formula  symmetry  theory  calculated E_CBM − E_VBM over the mesh k-points only (may exceed the true E_g, taken as 0 if below 0.1 eV) [eV]
Co3MnSiO7  P63  r2SCAN  1.37
Sr2IrCoO6  P-1  PBE+U  0.20
Ti2Cr3AuGa3  P63/mcm  PBE  0.00
LaMn3F15  R3m  r2SCAN  1.79